DFT results

When intermetallic Ti$_{7}$In in Fm$\bar{3}$m is calculated with LDA (remark: doubtful: the average over energy may be far from the value at the Fermi level itself, and can even change the other way), the density of states within about 0.2 eV of the Fermi level is 1.539 states/eV per atom.
We ran HSE06 on NbMoGe$_{2}$Si$_{2}$ in Amm2 and found that its density of states within about 0.2 eV of the Fermi level is 0.242 states/eV per atom.
When CuHf$_{3}$N$_{4}$ (copper hafnium nitride) in Pm$\bar{3}$m is calculated with OFR2, the density of states within about 0.2 eV of the Fermi level is 0.284 states/eV per atom.
When intermetallic WNb in P2$_{1}$/m (in the TaNb lattice) is calculated with HSE06, the density of states within about 0.2 eV of the Fermi level is 0.712 states/eV per atom and the mean Fermi velocity is 5.563 10⁵ m/s.
We ran SCAN+rVV10 on intermetallic Ni$_{3}$InAl$_{2}$ in P4/mmm and found that its density of states within about 0.2 eV of the Fermi level is 0.346 states/eV per atom.
When intermetallic Ti$_{2}$NbGa in Fm$\bar{3}$m is calculated with PBEsol, the density of states within about 0.2 eV of the Fermi level is 0.808 states/eV per atom, the mean Fermi velocity is 3.815 10⁵ m/s, the shear modulus (Hill average) is 59.85 GPa, the Young's modulus (Hill average) is 157.8 GPa, the elastic constant C11 is 190.6 GPa and the elastic constant C12 is 121.6 GPa.
When SnGe$_{7}$C$_{2}$ in I$\bar{4}$m2 (under biaxial strain of -1% in the (100) plane) is calculated with LDA (remark: doubtful), the density of states within about 0.2 eV of the Fermi level is 0.163 states/eV per atom.
We ran MS1 on BaLaZr$_{2}$O$_{5}$ (barium lanthanum zirconium oxide) in P4/mmm and found that its density of states within about 0.2 eV of the Fermi level is 0.198 states/eV per atom.
We ran LDA (VWN) on Ir3Si in P4/mmm and found that its density of states within about 0.2 eV of the Fermi level is 1.126 states/eV per atom and its mean Fermi velocity is 3.722 10⁵ m/s.
When Ga$_{3}$In$_{2}$P$_{4}$Sb in Imm2 is calculated with optB88-vdW, the density of states within about 0.2 eV of the Fermi level is 0.034 states/eV per atom.
We ran PBEsol on La$_{2}$AlSi$_{2}$ (lanthanum aluminum silicide) in Immm (in the La$_{2}$InSi$_{2}$ lattice) and found that its density of states within about 0.2 eV of the Fermi level is 0.790 states/eV per atom, its Drude plasma energy (mean over directions) is 3.286 eV and its resistivity times mean free path, ρλ (mean over directions) is 18.01 10⁻¹⁶ Ω m².
When intermetallic Mg$_{3}$Zr$_{2}$ in R$\bar{3}$m (under biaxial strain of +3% in the (0001) plane) is calculated with LDA, the density of states within about 0.2 eV of the Fermi level is 0.717 states/eV per atom, the energy relative to the unstrained cell is 12.30 meV/atom and the mean in-plane stress, positive in tension is 3.088 GPa.